[vdW-DF2] NbVS6 (No. 2) (remark: doubtful: it includes the strain energy of another functional's geometry): energy of mixing from NbS3 and VS3 in the P-1 structure = -6.055 meV/atom